formula	space group	functional	result
Y6As2PSe3	C2/m	r2SCAN	resistivity × MFP, worst axis 27.0 ×10⁻¹⁶ Ω m²
Y6ZnIn2	P-62m	r2SCAN	resistivity × MFP, worst axis 107 ×10⁻¹⁶ Ω m²; current spin polarisation P 26 %
Tm2Zn17	R-3m	r2SCAN	resistivity × MFP, worst axis 20.2 ×10⁻¹⁶ Ω m²
SrCoRhGe2	I-4m2	r2SCAN	resistivity × MFP, worst axis 29.3 ×10⁻¹⁶ Ω m²
BaIr2Al2	P4/nmm	r2SCAN	resistivity × MFP, worst axis 36.5 ×10⁻¹⁶ Ω m²
La2Ag3ZnIn4	P-4m2	r2SCAN	resistivity × MFP, worst axis 20.2 ×10⁻¹⁶ Ω m²
CoNi	P-3m1	r2SCAN	resistivity × MFP, worst axis 10.4 ×10⁻¹⁶ Ω m²; current spin polarisation P 55 %
Zr8Ga2C3N3	P-3m1	r2SCAN	resistivity × MFP, worst axis 58.6 ×10⁻¹⁶ Ω m²
Sr2Zn3In4Al	P-4m2	r2SCAN	resistivity × MFP, worst axis 26.1 ×10⁻¹⁶ Ω m²
Pd5Zn2In	Pbam	r2SCAN	resistivity × MFP, worst axis 19.5 ×10⁻¹⁶ Ω m²
Zr6PdAs2	P-62m	r2SCAN	resistivity × MFP, worst axis 30.0 ×10⁻¹⁶ Ω m²
CuMgZn2S4	I-42m	r2SCAN	resistivity × MFP, worst axis 30.1 ×10⁻¹⁶ Ω m²; current spin polarisation P -61 %
Mn2Pd8Si	Immm	r2SCAN	resistivity × MFP, worst axis 30.9 ×10⁻¹⁶ Ω m²
MgRh3B	Amm2	r2SCAN	resistivity × MFP, worst axis 11.8 ×10⁻¹⁶ Ω m²
Sr2Pd12Ga7	P-6	r2SCAN	resistivity × MFP, worst axis 29.5 ×10⁻¹⁶ Ω m²
U2Co3Si	P63/mmc	r2SCAN	resistivity × MFP, worst axis 21.8 ×10⁻¹⁶ Ω m²
Ti5TaNb6	Cmmm	r2SCAN	resistivity × MFP, worst axis 14.2 ×10⁻¹⁶ Ω m²
Ba3Mg4Si4	Immm	r2SCAN	resistivity × MFP, worst axis 624 ×10⁻¹⁶ Ω m²
Pr3NiGa10	Pmmm	r2SCAN	resistivity × MFP, worst axis 70.6 ×10⁻¹⁶ Ω m²
CeRu2CP	Cmcm	r2SCAN	resistivity × MFP, worst axis 48.7 ×10⁻¹⁶ Ω m²
Sc4OsCd3	P4/mmm	r2SCAN	resistivity × MFP, worst axis 14.4 ×10⁻¹⁶ Ω m²
CoRh6Ir	P4/mmm	r2SCAN	resistivity × MFP, worst axis 7.91 ×10⁻¹⁶ Ω m²
Ti3V2P3	P63/mcm	r2SCAN	resistivity × MFP, worst axis 25.9 ×10⁻¹⁶ Ω m²
AcNiGa2	Cmmm	r2SCAN	resistivity × MFP, worst axis 45.7 ×10⁻¹⁶ Ω m²
PtZnAl4	I41/amd	r2SCAN	resistivity × MFP, worst axis 11.8 ×10⁻¹⁶ Ω m²
BaAgGa2Si	Imm2	r2SCAN	resistivity × MFP, worst axis 29.3 ×10⁻¹⁶ Ω m²
HfZrTiPd4P4	Pm	r2SCAN	resistivity × MFP, worst axis 254 ×10⁻¹⁶ Ω m²
WPd2Cu	R3m	r2SCAN	resistivity × MFP, worst axis 14.8 ×10⁻¹⁶ Ω m²
SrNiIrGe2	I-4m2	r2SCAN	resistivity × MFP, worst axis 17.9 ×10⁻¹⁶ Ω m²
Zr5CoRu4	P4/mmm	r2SCAN	resistivity × MFP, worst axis 23.6 ×10⁻¹⁶ Ω m²; current spin polarisation P -1 %
Ti2Ni2Pt2ZnAl	P-4m2	r2SCAN	resistivity × MFP, worst axis 10.9 ×10⁻¹⁶ Ω m²
YCuZnGe2	I-4m2	r2SCAN	resistivity × MFP, worst axis 19.3 ×10⁻¹⁶ Ω m²